Simulation summary

| Compound | Symmetry | Functional | Volume [Å³ per atom] |
|---|---|---|---|
| Al2Cu3Hf2Pd | P-4m2, No. 115 | r2SCAN meta-GGA | 15.1 |